O₄SiZr (I4₁/amd, tetragonal), substitutional Pb impurity at the Si site; hybrid DFT (HSE06) (remark: this charge state isn't settled); minimum Pb–O interatomic distance in charge state +4: 1.95 Å; Δr(Pb) from the lattice site, q = +4: 1.64 Å; minimum Pb–O interatomic distance in charge state +3: 1.93 Å; Δr(Pb) from the lattice site, q = +3: 1.37 Å; minimum Pb–O interatomic distance in charge state 0: 1.95 Å; Δr(Pb) from the lattice site, q = 0: 0.07 Å